Calculated properties

Crystal & Symmetry & Theory & V/N [A^3/atom] \\
\hline
Ga$_{4}$SnO$_{8}$ & C2/m, monoclinic & DFT (PBEsol) & 12 \\
Nb5S4 & I4/m & DFT (PBEsol) & 17 \\